First-principles data

Within SevenNet-0 (machine-learned potential), Zn2AgS4 [No. 227] (remark: without LO-TO splitting) is found to have a maximum zone-center phonon frequency (no LO-TO splitting) of 330 cm-1.